First-principles data

With LDA, we obtain for Ta2Zn in Fmmm (+2% uniaxial strain along [010]) a density of states within about 0.2 eV of the Fermi level of 0.810 states/eV per atom and a mean Fermi velocity of 4.440 10⁵ m/s.
Calculations on Ga3Sc4BN8 in P3m1 with HSE06 yield a theoretical smallest direct gap of 2.959 eV.
With PBEsol, we obtain for Sn₅SSe₄ in C2/m, #12 a lattice constant a of 13.85 Å, a lattice constant b of 4.180 Å, a lattice constant c of 10.22 Å, a density of 6.067 g/cm³, a mean distance to the nearest neighbour of 2.928 Å and a β of the conventional cell of 119.4 °.
Calculations on FeCoPd₄Pt₁₀ in C2/m, #12 with EAM (force field) (remark: without LO-TO splitting) yield a highest zone-center phonon frequency of 219 cm-1.
With evGW@r²SCAN, we obtain for FeGaI₆ in Cm, #8 (at a pressure of 0.5 GPa) a theoretical band gap of 4.47 eV.
With LDA, we obtain for In₆AsSb₅ in Pmmm, #47 a density of states within about 0.4 eV of the Fermi level of 0.529 states/eV per atom.
Calculations on TaCr₂Ga in P4/mmm, #123 with PET-OMat-S (machine-learned potential) (remark: without LO-TO splitting) yield a highest zone-center phonon frequency of 276 cm-1.
Calculations on Li₂MnSiSe₄ in I4̄2m, #121 ((001) plane strained biaxially by +0.75%) with r²SCANh yield a net magnetic moment of 0.62 μB/atom.